Simulation summary

## Pd4Ag5Sn3 (P3m1), Li substituting for Ag (site 2 of 5), 1 in 20
r2SCAN results
lattice constant a: 3.119 Å
lattice constant c: 26.23 Å
mean distance from the doped site to its 12 nearest neighbours: 3.028 Å
change in volume per atom: -0.011 %

## delta-tungsten mononitride (P6̄m2, No. 187)
rSCAN results
calculated band gap: 0.00 eV

## rhombohedral barium bismuthate, tantalum substituting for barium (Ta_Ba), site fraction 1/8
r2SCAN results
mean distance from the doped site to its 3 nearest neighbours: 1.885 Å
change in volume per atom: 1.530 %

## intermetallic TaW₂Mo₂ (R3̄m, No. 166), hafnium substituting for tungsten (Hf_W), site fraction 1/14
r2SCAN+D3(BJ)-ATM results
density of states within about 0.4 eV of the Fermi level: 0.422 states/eV per atom

## NaCa₂TlI₆ (sodium calcium thallium iodide) (Amm2, No. 38)
r2SCAN results
lattice constant a: 11.60 Å
lattice constant b: 4.520 Å
lattice constant c: 14.92 Å

## intermetallic In₅Sn₂ (C2/m, No. 12), neutral hydrogen interstitial (Hᵢ), 28-atom simulation cell, In-rich chemical potentials
r2SCAN results
formation energy: 0.70 eV

## TiCo (Pm-3m)
PBEsol results
density of states within about 0.4 eV of the Fermi level: 1.133 states/eV per atom
spin polarisation near the Fermi level: 11.86 %
largest spin moment on one atom: 0.768 μB

## PbTe2 (I4/mcm), (100) surface, 13.8 Å film
r2SCAN results
calculated band gap: 0.26 eV

## orthorhombic calcium zirconate, gold substituting for zirconium (Au_Zr), site fraction 1/8
LDA results
remark: doubtful
net spin moment of the cell: 0.332 μB
largest spin moment on one atom: 0.120 μB

## Cs₂GeSe₄ (C2/m, No. 12), rubidium substituting for cesium (Rb_Cs) (site 2 of 2), site fraction 1/12
HSE06 results
substitution energy: 0.17 eV

## intermetallic Au₁₂Ag₃Cu (P4/mmm, No. 123), neutral gold vacancy (V_Au) (site 4 of 5), supercell of 32 atoms
r2SCAN results
density of states within about 0.4 eV of the Fermi level: 0.284 states/eV per atom

## Ca₂AlO₄ (calcium aluminum oxide) (I4/mmm, No. 139), cadmium substituting for aluminum (Cd_Al), site fraction 1/5
GAM results
remark: doubtful: it includes the strain energy of another functional's geometry
substitution energy: 6.70 eV